First-principles data

| formula | space group | theory | result |
|---|---|---|---|
| KVF6 (potassium vanadium fluoride) | R-3 | r2SCAN | E_form -3.1 eV per atom |
| Pt-Ga-Bi compound Pt2Ga2Bi | I4/mmm | r2SCAN | interband imaginary permittivity ε″ at 0.5 eV 64; interband imaginary permittivity ε″ at 0.75 eV 46; interband imaginary permittivity ε″ at 1 eV 36; interband imaginary permittivity ε″ at 1.25 eV 36; interband imaginary permittivity ε″ at 1.5 eV 34; interband imaginary permittivity ε″ at 2 eV 19 |
| Rb5IO6 | C2/m | r2SCAN | n(Rb 4p) per atom summed over filled states 6.0; mean energy of the filled rubidium 4p states measured from the valence band edge -10.18 eV; n(I 5p) per atom summed over filled states 1.5; mean energy of the filled iodine 5p states measured from the valence band edge -5.31 eV; n(O 2p) per atom summed over filled states 5.2; mean energy of the filled oxygen 2p states measured from the valence band edge -1.57 eV |
| K4NaCe3O8 (potassium sodium cerium oxide) | R-3m | r2SCAN+U | spin polarisation of the current 100 % |
| Sr2MgPd2 | Fdd2 | r2SCAN | magnitude of the Mg quadrupole coupling constant 9.20 MHz; max. NQR freq. (Mg) 2.75 MHz; electric field gradient Vzz at Pd -10.4 ×10²¹ V/m²; quadrupole asymmetry parameter for palladium 0.30; magnitude of the Pd quadrupole coupling constant 166 MHz; max. NQR freq. (Pd) 49.0 MHz |
| La2CuScSe5 | Cmc21 | r2SCAN | magnitude of the Sc quadrupole coupling constant 12.3 MHz; max. NQR freq. (Sc) 2.58 MHz |
| Hf-Mn-Al compound Hf5Mn4Al | P4/mmm | r2SCAN | NN Hf–Mn separation 2.70 Å; NN Hf–Al separation 2.89 Å |
| EuCoTeO6 | P-31c | r2SCAN+U | E_form -1.9 eV per atom |